Simulation summary

r²SCAN run on Hf2ON2 (P1) finished: mean Hf Bader volume = 10.4 Å3, mean O Bader volume = 12.2 Å3, mean N Bader volume = 13.0 Å3
r²SCAN run on orthorhombic Ti2Cu3Ga3 (Pmmm, no. 47) finished: V_zz at the Ti nucleus = -0.45 ×10²¹ V/m², asymmetry parameter of the electric field gradient at Ti = 0.68, abs(C_Q) for Ti = 2.70 MHz, highest-frequency Ti NQR line = 0.550 MHz